Calculated properties

Crystal, Symmetry, System, Method, Direction-averaged optical dielectric constant, "n_avg (long-wavelength limit, mean over directions)", Birefringence Δn (ne − no), observed
magnesium titanate (MgTiO3), #148, on the lattice of MgSnO3, DFT-PBE, 4.752, 2.180, -0.322, "unstrained MgTiO3 (geikielite (hexagonal), R-3): refractive index = 2.19 (mean index)"